Simulation summary

* beta-Ga2O3 (space group C2/m), Be on Ga's site next to Fe on Ga's site, charge -1, spin 5/2, on the Ga site with 4 O at a mean 1.84 Å and the Ga site with 6 O at a mean 2.00 Å, about C1 symmetry, nucleus: Ga with 6 O at 1.92 to 2.18 Å, 2.94 Å from the atom with the most spin: PBEsol on HSE06 geometries quadrupole coupling eQVzz/h of ⁶⁹Ga 10.3 MHz, net spin on the atom (in its Voronoi cell) 0.006 electrons
* wurtzite GaN (space group P63mc), Fe on Ga's site next to Li on Ga's site, charge 0, spin 5/2, about C1 symmetry, nucleus: Ga with 4 N at 1.93 to 1.95 Å, 5.54 Å from the atom with the most spin: PBEsol on HSE06 geometries (remark: the ground state is unsure; may be spin-contaminated; not a gapped ground state in this method) quadrupole coupling eQVzz/h of ⁶⁹Ga 10.8 MHz, net spin on the atom (in its Voronoi cell) -0.002 electrons